Relaxed structures from a DFT study of interstitial Zn at the Ga core of the Lomer edge dislocation in GaP (F-43m)

They can include metastable forms and reference structures, such as a clean host or a free molecule. Learned potentials proposed many of the starting structures, and made any amorphous part.

The defect in the dipole's cell (Ga280P280Zn, charge +1, net moment 1 μB), relaxed in r2SCAN:
561
Lattice="19.1433 -19.3605 -1.9294 19.1434 19.3605 1.9258 0 0 15.4207" pbc="T T T"
Ga 8.856 -1.185 -0.056
Ga 11.458 -1.099 -0.082
Ga 19.144 -17.306 0.001
P 17.351 -15.863 0.001
P 21.158 -15.918 0.002
Ga 19.65 -11.765 0.001
Ga 23.492 -11.81 0
Ga 15.906 -11.662 0
Ga 12.147 -11.499 -0.001
P 25.501 -10.479 -0.003
P 21.593 -10.391 0
P 17.816 -10.326 0
P 10.21 -10.245 -0.001
P 14.076 -10.25 -0.001
Ga 8.289 -6.411 -0.002
Ga 12.12 -6.405 -0.005
Ga 15.868 -6.291 -0.002
Ga 19.599 -6.222 0
Ga 23.458 -6.219 0
Ga 27.381 -6.139 0.001
Ga 31.316 -6.138 0.003
P 10.202 -5.152 -0.006
P 6.45 -5.023 0.002
P 13.945 -5 -0.006
P 17.664 -4.837 0
P 21.479 -4.834 0
P 25.361 -4.78 0
P 33.334 -4.78 0.001
P 29.348 -4.667 0.001
Ga 15.158 -0.792 0.005
Ga 1.397 -0.735 0.004
Ga 18.986 -0.72 0.002
Ga 22.854 -0.676 0.001
Ga 35.834 -0.679 0
Ga 26.792 -0.58 0
Ga 31.904 -0.58 0
Ga 5.128 -0.903 0.053
P 7.163 0.407 0.098
P 18.768 -18.651 1.929
Ga 21.383 -14.551 1.93
Ga 17.575 -14.503 1.928
P 23.397 -13.205 1.928
P 19.534 -13.133 1.928
P 15.832 -12.986 1.928
Ga 10.21 -8.955 1.925
Ga 14.067 -8.957 1.925
Ga 17.819 -8.985 1.927
Ga 21.599 -9.001 1.927
Ga 25.49 -9.042 1.927
P 8.275 -7.694 1.927
P 12.141 -7.69 1.924
P 15.941 -7.608 1.924
P 19.692 -7.59 1.927
P 23.537 -7.625 1.927
P 27.419 -7.578 1.929
Ga 10.208 -3.864 1.908
Ga 6.568 -3.698 1.913
Ga 13.813 -3.659 1.896
Ga 17.479 -3.485 1.93
Ga 21.3 -3.46 1.929
Ga 25.232 -3.382 1.929
Ga 33.461 -3.382 1.93
Ga 29.346 -3.234 1.929
P 8.462 -2.397 1.919
P 11.916 -2.35 1.882
P 15.513 -2.121 1.932
P 19.301 -2.069 1.93
P 23.157 -2.039 1.929
P 35.533 -2.041 1.929
P 27.157 -1.933 1.928
P 31.537 -1.933 1.928
Ga 7.782 1.824 1.948
Ga 12.598 1.841 1.934
Ga 3.84 1.999 1.931
Ga 16.565 2.013 1.93
Ga 20.412 2.057 1.928
Ga 24.188 2.118 1.928
Ga 34.515 2.119 1.926
Ga 27.704 2.576 1.926
Ga 31.001 2.576 1.926
P 10.219 2.957 1.925
P 5.949 3.33 1.933
P 14.46 3.335 1.932
P 18.401 3.445 1.93
P 22.21 3.495 1.928
P 25.765 3.776 1.926
P 32.94 3.778 1.926
P 29.353 4.124 1.925
Ga 8.282 7.389 1.923
Ga 16.087 7.565 1.94
Ga 19.917 7.594 1.931
Ga 23.659 7.696 1.927
Ga 27.418 7.86 1.926
P 10.215 8.867 1.933
P 14.088 8.914 1.942
P 17.98 8.976 1.935
P 21.749 9.031 1.929
P 25.488 9.108 1.926
Ga 23.673 13.049 1.929
Ga 16.095 13.143 1.932
Ga 19.943 13.123 1.931
P 18.071 14.523 1.931
P 21.873 14.5 1.932
P 4.843 -2.189 1.981
Ga 12.178 7.436 1.952
Ga 8.3 -6.398 3.848
Ga 12.12 -6.393 3.846
Ga 15.856 -6.28 3.842
P 10.209 -5.131 3.843
P 6.466 -5.006 3.845
P 13.937 -4.978 3.83
Ga 19.154 -17.303 3.856
P 17.356 -15.865 3.855
P 21.17 -15.92 3.856
Ga 19.648 -11.764 3.856
Ga 23.487 -11.809 3.857
Ga 15.904 -11.66 3.855
Ga 12.146 -11.499 3.854
P 25.493 -10.473 3.857
P 21.59 -10.39 3.855
P 17.813 -10.324 3.855
P 10.21 -10.243 3.854
P 14.075 -10.248 3.854
Ga 19.597 -6.222 3.855
Ga 23.458 -6.221 3.856
Ga 27.38 -6.14 3.858
Ga 31.315 -6.138 3.858
P 17.663 -4.837 3.856
P 21.478 -4.835 3.856
P 25.36 -4.781 3.856
P 33.335 -4.78 3.857
P 29.347 -4.667 3.857
Ga 8.993 -1.157 3.864
Ga 11.413 -1.147 3.856
Ga 5.285 -0.8 3.869
Ga 15.111 -0.782 3.86
Ga 1.44 -0.725 3.858
Ga 18.966 -0.717 3.856
Ga 22.845 -0.674 3.856
Ga 35.852 -0.676 3.855
Ga 26.789 -0.579 3.855
Ga 31.91 -0.579 3.855
P 7.393 0.51 3.871
P 13.009 0.526 3.859
P 3.491 0.661 3.861
P 16.916 0.669 3.857
P 20.787 0.712 3.856
P 24.667 0.784 3.856
P 34.034 0.786 3.854
P 28.232 1.295 3.854
P 30.471 1.296 3.854
Ga 10.209 4.437 3.865
Ga 6.141 4.715 3.864
Ga 14.278 4.718 3.861
Ga 18.177 4.811 3.858
Ga 21.987 4.855 3.856
Ga 25.666 5.097 3.854
Ga 33.04 5.099 3.854
Ga 29.354 5.37 3.853
P 8.248 5.951 3.858
P 12.173 5.959 3.859
P 16.165 6.158 3.858
P 20.028 6.225 3.857
P 23.73 6.372 3.854
P 27.423 6.578 3.853
P 31.284 6.58 3.853
Ga 10.207 10.313 3.861
Ga 14.078 10.336 3.868
Ga 17.959 10.359 3.862
Ga 21.736 10.367 3.857
Ga 25.493 10.398 3.854
P 16.027 11.745 3.863
P 23.613 11.739 3.856
P 12.138 11.785 3.861
P 19.863 11.763 3.861
Ga 22.032 15.829 3.877
Ga 18.243 15.896 3.859
P 20.239 17.279 3.861
P 18.77 -18.65 5.783
Ga 21.383 -14.551 5.783
Ga 17.575 -14.503 5.782
P 23.397 -13.206 5.785
P 19.534 -13.134 5.783
P 15.832 -12.986 5.782
Ga 14.065 -8.951 5.778
Ga 17.812 -8.978 5.779
Ga 21.598 -9.001 5.784
Ga 25.49 -9.044 5.788
Ga 10.212 -8.949 5.778
P 8.28 -7.686 5.777
P 12.141 -7.68 5.776
P 15.934 -7.596 5.775
P 19.691 -7.59 5.783
P 23.537 -7.626 5.785
P 27.419 -7.58 5.786
Ga 10.208 -3.862 5.778
Ga 6.572 -3.709 5.78
Ga 13.837 -3.695 5.777
Ga 17.476 -3.48 5.783
Ga 21.298 -3.459 5.783
Ga 25.231 -3.381 5.783
Ga 33.466 -3.381 5.783
Ga 29.348 -3.233 5.784
P 8.445 -2.416 5.777
P 11.961 -2.405 5.773
P 4.899 -2.139 5.788
P 15.507 -2.122 5.783
P 19.298 -2.067 5.783
P 23.155 -2.038 5.783
P 35.543 -2.038 5.783
P 27.156 -1.933 5.783
P 31.541 -1.932 5.783
Ga 7.847 1.837 5.793
Ga 12.57 1.841 5.788
Ga 3.867 2.012 5.787
Ga 16.547 2.016 5.784
Ga 20.403 2.059 5.783
Ga 24.184 2.119 5.783
Ga 34.519 2.12 5.781
Ga 27.704 2.576 5.781
Ga 31.002 2.576 5.781
P 10.209 2.972 5.792
P 5.976 3.327 5.787
P 14.44 3.333 5.786
P 18.389 3.443 5.784
P 22.204 3.494 5.783
P 25.763 3.774 5.781
P 32.942 3.777 5.781
P 29.353 4.123 5.781
Ga 8.27 7.401 5.789
Ga 12.148 7.402 5.791
Ga 16.07 7.552 5.786
Ga 19.91 7.591 5.784
Ga 23.657 7.695 5.782
Ga 27.418 7.86 5.78
P 10.208 8.865 5.788
P 14.066 8.893 5.788
P 17.967 8.966 5.784
P 21.744 9.027 5.783
P 25.487 9.107 5.781
Ga 16.099 13.147 5.788
Ga 19.945 13.122 5.792
Ga 23.69 13.06 5.776
P 18.076 14.525 5.787
P 21.876 14.494 5.801
Ga 19.147 -17.305 7.711
P 17.352 -15.864 7.71
P 21.162 -15.92 7.71
Ga 19.647 -11.762 7.708
Ga 23.49 -11.811 7.713
Ga 15.904 -11.659 7.708
Ga 12.147 -11.496 7.707
P 25.501 -10.481 7.718
P 21.592 -10.391 7.711
P 17.813 -10.321 7.707
P 10.211 -10.24 7.706
P 14.075 -10.245 7.706
Ga 8.299 -6.401 7.708
Ga 12.121 -6.396 7.708
Ga 15.864 -6.288 7.711
Ga 19.598 -6.222 7.71
Ga 23.458 -6.219 7.711
Ga 27.381 -6.14 7.712
Ga 31.317 -6.139 7.711
P 10.209 -5.138 7.708
P 6.461 -5.015 7.708
P 13.946 -4.993 7.714
P 17.664 -4.837 7.709
P 21.478 -4.834 7.71
P 25.361 -4.781 7.711
P 33.336 -4.781 7.71
P 29.349 -4.667 7.711
Ga 8.992 -1.173 7.704
Ga 11.414 -1.162 7.703
Ga 5.294 -0.799 7.709
Ga 15.108 -0.784 7.709
Ga 1.444 -0.723 7.713
Ga 18.964 -0.716 7.71
Ga 22.844 -0.674 7.71
Ga 35.853 -0.675 7.71
Ga 26.789 -0.579 7.71
Ga 31.911 -0.579 7.71
P 7.402 0.508 7.71
P 13.005 0.52 7.71
P 3.496 0.66 7.711
P 16.914 0.668 7.709
P 20.786 0.712 7.71
P 24.667 0.784 7.71
P 34.035 0.786 7.709
P 28.232 1.295 7.709
P 30.472 1.296 7.709
Ga 10.208 4.436 7.724
Ga 6.141 4.713 7.712
Ga 14.277 4.715 7.713
Ga 18.176 4.81 7.711
Ga 21.987 4.855 7.71
Ga 25.666 5.096 7.708
Ga 33.041 5.099 7.708
Ga 29.354 5.37 7.708
P 8.247 5.95 7.719
P 12.172 5.956 7.721
P 16.163 6.157 7.712
P 20.027 6.223 7.71
P 23.73 6.371 7.708
P 27.423 6.578 7.708
P 31.284 6.58 7.707
Ga 10.206 10.31 7.717
Ga 14.074 10.33 7.711
Ga 17.956 10.354 7.709
Ga 21.742 10.37 7.706
Ga 25.499 10.403 7.706
P 16.024 11.74 7.711
P 23.62 11.745 7.704
P 12.137 11.783 7.714
P 19.86 11.755 7.711
Ga 18.255 15.9 7.713
Ga 22.07 15.868 7.713
P 20.255 17.289 7.712
P 18.747 -18.654 9.636
Ga 21.38 -14.552 9.637
Ga 17.573 -14.503 9.637
P 23.402 -13.209 9.64
P 19.533 -13.132 9.636
P 15.832 -12.984 9.635
Ga 10.21 -8.954 9.635
Ga 14.067 -8.956 9.635
Ga 17.819 -8.985 9.637
Ga 21.6 -9.001 9.638
Ga 25.491 -9.042 9.641
P 8.275 -7.694 9.633
P 12.142 -7.688 9.634
P 15.942 -7.608 9.637
P 19.693 -7.59 9.637
P 23.538 -7.625 9.639
P 27.421 -7.579 9.64
Ga 10.207 -3.862 9.639
Ga 6.568 -3.709 9.637
Ga 13.827 -3.68 9.645
Ga 17.479 -3.483 9.635
Ga 21.3 -3.459 9.637
Ga 25.232 -3.381 9.638
Ga 33.463 -3.382 9.637
Ga 29.348 -3.234 9.638
P 8.448 -2.414 9.635
P 4.859 -2.179 9.602
P 15.513 -2.123 9.634
P 19.302 -2.069 9.635
P 23.158 -2.039 9.637
P 35.536 -2.041 9.635
P 27.158 -1.933 9.637
P 31.539 -1.933 9.637
Ga 7.802 1.822 9.638
Ga 12.591 1.832 9.641
Ga 3.848 2.001 9.641
Ga 16.561 2.012 9.637
Ga 20.41 2.057 9.638
Ga 24.187 2.118 9.637
Ga 34.516 2.119 9.636
Ga 27.704 2.576 9.636
Ga 31.001 2.577 9.636
P 5.957 3.325 9.639
P 14.455 3.331 9.639
P 18.398 3.443 9.637
P 22.209 3.494 9.637
P 25.765 3.775 9.636
P 32.941 3.778 9.635
P 29.353 4.124 9.636
Ga 12.168 7.418 9.638
Ga 16.083 7.561 9.632
Ga 19.917 7.594 9.634
Ga 23.661 7.697 9.634
Ga 27.42 7.862 9.634
P 10.213 8.861 9.646
P 14.08 8.902 9.638
P 17.977 8.972 9.636
P 21.75 9.031 9.633
P 25.49 9.11 9.632
Ga 16.098 13.143 9.638
Ga 19.946 13.123 9.633
Ga 23.686 13.055 9.635
P 18.075 14.523 9.637
P 21.878 14.497 9.626
P 11.945 -2.382 9.652
P 10.213 2.949 9.652
Ga 8.28 7.384 9.655
Ga 5.189 -0.873 11.523
P 7.244 0.407 11.49
Ga 10.3 4.437 11.543
Ga 22.043 15.84 11.55
Ga 19.118 -17.31 11.566
P 17.335 -15.861 11.565
P 21.116 -15.915 11.565
Ga 19.651 -11.766 11.565
Ga 23.494 -11.81 11.566
Ga 15.906 -11.661 11.564
Ga 12.148 -11.499 11.564
P 25.503 -10.479 11.568
P 21.594 -10.392 11.566
P 17.816 -10.326 11.565
P 10.211 -10.244 11.563
P 14.076 -10.249 11.563
Ga 8.29 -6.409 11.562
Ga 12.12 -6.403 11.563
Ga 15.867 -6.291 11.565
Ga 19.599 -6.222 11.565
Ga 23.458 -6.219 11.566
Ga 27.382 -6.14 11.567
Ga 31.317 -6.138 11.566
P 10.203 -5.151 11.559
P 6.449 -5.024 11.558
P 13.946 -4.998 11.566
P 17.665 -4.838 11.563
P 21.479 -4.834 11.565
P 25.362 -4.78 11.566
P 33.335 -4.781 11.565
P 29.348 -4.667 11.566
Ga 8.952 -1.162 11.572
Ga 11.414 -1.116 11.581
Ga 15.134 -0.787 11.558
Ga 1.411 -0.733 11.565
Ga 18.98 -0.72 11.563
Ga 22.852 -0.676 11.564
Ga 35.84 -0.679 11.564
Ga 26.792 -0.58 11.565
Ga 31.906 -0.58 11.564
P 13.057 0.529 11.574
P 3.448 0.647 11.561
P 16.942 0.664 11.562
P 20.801 0.709 11.563
P 24.674 0.783 11.564
P 34.025 0.785 11.563
P 28.233 1.295 11.564
P 30.471 1.296 11.564
Ga 6.143 4.701 11.562
Ga 14.327 4.731 11.553
Ga 18.2 4.812 11.562
Ga 21.998 4.856 11.564
Ga 25.671 5.098 11.563
Ga 33.04 5.1 11.562
Ga 29.356 5.372 11.562
P 8.276 5.915 11.589
P 12.219 5.976 11.565
P 16.196 6.176 11.559
P 20.043 6.231 11.562
P 23.738 6.375 11.562
P 27.426 6.58 11.561
P 31.285 6.582 11.561
Ga 10.211 10.312 11.57
Ga 14.077 10.331 11.567
Ga 17.959 10.357 11.565
Ga 21.737 10.366 11.562
Ga 25.494 10.399 11.561
P 16.026 11.741 11.566
P 23.613 11.738 11.56
P 12.14 11.784 11.569
P 19.863 11.762 11.563
Ga 18.246 15.896 11.565
P 20.243 17.281 11.561
P 18.737 -18.652 13.496
Ga 21.382 -14.553 13.494
Ga 17.574 -14.504 13.493
P 23.405 -13.209 13.493
P 19.535 -13.133 13.494
P 15.833 -12.985 13.493
Ga 10.209 -8.956 13.491
Ga 14.068 -8.958 13.491
Ga 17.82 -8.986 13.493
Ga 21.6 -9.001 13.493
Ga 25.491 -9.041 13.493
P 8.274 -7.696 13.49
P 12.141 -7.693 13.489
P 15.942 -7.608 13.492
P 19.693 -7.59 13.493
P 23.538 -7.625 13.493
P 27.421 -7.578 13.494
Ga 10.195 -3.884 13.488
Ga 6.531 -3.731 13.491
Ga 13.838 -3.689 13.493
Ga 17.481 -3.484 13.491
Ga 21.301 -3.459 13.493
Ga 25.232 -3.381 13.493
Ga 33.459 -3.383 13.493
Ga 29.347 -3.233 13.494
P 8.42 -2.45 13.464
P 11.936 -2.41 13.47
P 4.849 -2.17 13.49
P 15.514 -2.123 13.49
P 19.303 -2.069 13.492
P 23.159 -2.039 13.493
P 35.53 -2.041 13.492
P 27.158 -1.933 13.493
P 31.536 -1.933 13.493
Ga 7.331 1.558 13.496
Ga 12.868 1.917 13.487
Ga 3.773 1.991 13.494
Ga 16.661 2.017 13.491
Ga 20.449 2.056 13.493
Ga 24.203 2.117 13.493
Ga 34.506 2.118 13.491
Ga 27.709 2.576 13.491
Ga 31 2.576 13.491
P 10.733 3.101 13.542
P 5.846 3.334 13.497
P 14.651 3.393 13.495
P 18.468 3.456 13.493
P 22.235 3.498 13.492
P 25.774 3.778 13.491
P 32.936 3.779 13.49
P 29.355 4.126 13.49
Ga 8.284 7.389 13.5
Ga 12.17 7.42 13.5
Ga 16.085 7.559 13.495
Ga 19.918 7.592 13.493
Ga 23.66 7.696 13.491
Ga 27.418 7.86 13.49
P 10.216 8.864 13.498
P 14.082 8.902 13.497
P 17.978 8.973 13.494
P 21.749 9.03 13.492
P 25.488 9.108 13.489
Ga 23.674 13.048 13.488
Ga 16.096 13.143 13.494
Ga 19.944 13.123 13.491
P 18.072 14.523 13.492
P 21.873 14.499 13.487
Zn 9.79 0.98 14.054
P 13.091 0.545 15.413
P 3.426 0.651 15.429
P 16.953 0.669 15.423
P 20.804 0.71 15.423
P 24.675 0.783 15.422
P 34.021 0.786 15.42
P 28.232 1.296 15.419
P 30.47 1.296 15.419
Ga 6.15 4.704 15.43
Ga 14.332 4.734 15.438
Ga 18.202 4.813 15.425
Ga 21.999 4.855 15.421
Ga 25.671 5.097 15.419
Ga 33.041 5.099 15.419
Ga 29.356 5.371 15.419
P 8.284 5.922 15.415
P 16.2 6.178 15.432
P 20.044 6.231 15.424
P 23.738 6.374 15.42
P 27.426 6.58 15.418
P 31.285 6.58 15.418
Ga 10.211 10.313 15.426
Ga 14.077 10.332 15.427
Ga 17.959 10.357 15.424
Ga 21.736 10.366 15.421
Ga 25.491 10.398 15.418
P 16.026 11.742 15.424
P 23.612 11.74 15.419
P 12.14 11.785 15.425
P 19.862 11.762 15.421
Ga 22.037 15.842 15.419
Ga 18.239 15.894 15.422
P 20.232 17.278 15.42
Ga 10.338 4.482 15.479
P 12.24 6.006 15.452
